Calculated properties

formula & method & remark & E_a for hopping on the upper terrace [eV] & barrier to adatom hopping along the ascending step edge, on the lower terrace side [eV] & step-down diffusion barrier via the hopping mechanism, relative to the upper-edge site [eV] & additional step-edge barrier for hopping down, taken as descent saddle energy minus terrace saddle energy [eV] & step-edge exchange barrier for downward transport, referenced to the adatom at the upper edge [eV] & Schwoebel barrier for exchange at the step edge (descent saddle less terrace saddle) [eV] \\
\hline
single Au adatom at a close-packed step of Ag(100) & r²SCAN+rVV10 & this method missed its lab check on barriers & 0.631 & 0.375 & 0.794 & 0.229 & 0.498 & -0.068 \\